{"formula": "clean TiN(100)", "case": "surface Ti atom (bonded to 5 N, and to Cl of the adsorbate; 0.1 Å below the adsorbate-free surface's top heavy atom; one of 2 alike) beside intact adsorbed SiH2Cl2, surface concentration Γ = 0.86 nm⁻²", "xc": "RPBE ΔSCF on r2SCAN+rVV10 geometries", "remark": "its lab check passed, but had no case like this; its calibration, in a metal, may not carry over; at best metastable, as a reacted form is lower", "Ti 2p3/2 core-electron binding energy (CEBE) from EF on a scale anchored to one measured line [eV]": 454.74}
{"formula": "clean (001) face of TiSi2 in the C54 structure", "case": "surface Ti atom (bonded to 8 Si, and to F of the adsorbate; 0.1 Å above the adsorbate-free surface's top heavy atom; one of 2 alike) beside reacted F2 (split into 2 × F (on Ti)), surface concentration Γ = 0.64 nm⁻²", "xc": "r2SCAN ΔSCF on r2SCAN+rVV10 geometries", "remark": "its lab check passed, but had no case like this; the thin slab distorts; the surface is metastable, as it has a lower form; its calibration, in a metal, may not carry over; other products may be lower", "Ti 2p3/2 core-electron binding energy (CEBE) from EF on a scale anchored to one measured line [eV]": 454.52}